First-principles data

PbCoFeCr in F-43m / PBEsol / volume per atom: 13.4 Å³/atom
Ag2SrP4 in I4/mmm / PBEsol / volume per atom: 21.2 Å³/atom